Computed values

compound	space group	case	method	remark	result
(11$\bar{2}$0) InAu$_{2}$Sb surface	P$\bar{6}$m2	4.3 Å film	DFT-r2SCAN	doubtful	D(E) averaged from about 0.2 eV below to about 0.2 eV above E$_{F}$ 0.559 states/eV per atom
(100) TaCo$_{2}$Ni surface	I$\bar{4}$m2	9.0 Å film	DFT (LDA)	-	work function 4.74 eV
IrAl$_{3}$	P6$_{3}$/mmc	gallium-for-aluminum substitution (11-fold site), 4.17% Ga	DFT-r2SCAN	-	a 4.270 angstrom; cell parameter along the c axis 7.752 angstrom; ⟨d$_{NN}$⟩ (dopant site, 11-fold coordination) 2.759 angstrom; atomic volume change ΔΩ/Ω$_{0}$ 0.083 %
Rb$_{2}$SrSn$_{2}$Se$_{4}$	C2/m	iodine-for-selenium substitution (7-fold site), 1 in 12	r²SCAN+rVV10	doubtful: it includes the strain energy of another functional's geometry	substitutional energy 0.55 eV
NbTe$_{4}$	C2/c	copper-for-niobium substitution, 1 in 6	DFT-PBEsol	-	a 9.233 angstrom; lattice parameter b 9.172 angstrom; cell parameter along the c axis 6.905 angstrom; ⟨d$_{NN}$⟩ (dopant site, 8-fold coordination) 3.014 angstrom; atomic volume change ΔΩ/Ω$_{0}$ 1.993 %
HfPtSi	Pnma	antimony-for-silicon substitution, 1 in 8	DFT-HSE06	doubtful: it includes the strain energy of another functional's geometry	substitutional energy 1.82 eV
(100) LaPd$_{5}$Ag$_{2}$ surface	I4/mmm	4.2 Å film	DFT-PBEsol	-	D(E) averaged from about 0.2 eV below to about 0.2 eV above E$_{F}$ 0.469 states/eV per atom
Ti3MoCo2	P4/mmm	(101) surface, 8.6 Å film	DFT-r2SCAN	-	work function 4.13 eV
Sr$_{3}$Sb$_{2}$S$_{4}$Te$_{2}$	R$\bar{3}$m	neutral native tellurium interstitial, 33-atom cell, from the pure elements	HSE06+D3(BJ)	doubtful: it includes the strain energy of another functional's geometry	E$_{f}$ 1.43 eV
Ti$_{3}$NbZn$_{8}$	P3m1	-	DFT-r2SCAN	-	D(E) averaged from about 0.4 eV below to about 0.4 eV above E$_{F}$ 0.527 states/eV per atom; spin polarization P close to the Fermi level -22.24 %; largest atomic spin magnetic moment 1.248 Bohr magnetons
(110) NbRhAu surface	I4mm	11.9 Å film	r²SCAN+D3(BJ)	-	γ$_{surf}$ 2.07 J/m2
ordered AlP$_{0.5}$As$_{0.5}$	R3m	neutral aluminum on the phosphorus site (site 2 of 4), 48-atom cell	DFT-PBEsol	doubtful: the moment doesn't fit the electron count, so bands are partly filled on this k-mesh	total magnetic moment per cell 1.75 Bohr magnetons; largest atomic spin magnetic moment 0.141 Bohr magnetons
Sr$_{2}$Pd$_{2}$Zn$_{3}$	C2/m	-	MACE-MPA-0 (machine-learned potential)	-	cell volume per atom 22.5 Å^3/atom
Sc2Rh5AlB2	P4/mbm	P substituting for B, 1 in 8	PET-OMat-S (machine-learned potential)	-	substitutional energy -0.01 eV
CaGa$_{4}$O$_{7}$	C2/c	sulfur-for-oxygen substitution (site 1 of 4), 1 in 14	DFT-r2SCAN	-	calculated largest gap near E$_{F}$ 2.340 eV; calculated energy separation between the highest filled and lowest empty states 2.340 eV
Y$_{2}$PtGa$_{2}$	-	(010) slab, about 8 Å thick (on the ordered crystal's own axes), with Al for the outermost Ga	DFT-PBEsol	-	work function 3.81 eV